DFT results

## α-alumina [R-3c], Zr(Al) defect, spin-1/2 center with charge 0 and roughly C1 symmetry
DD-PBE0 on HSE06 geometries results
N↑ − N↓ summed over all Al atoms: 0.03 electrons
N↑ − N↓ summed over all O atoms: 0.26 electrons
N↑ − N↓ summed over all Zr atoms: 0.71 electrons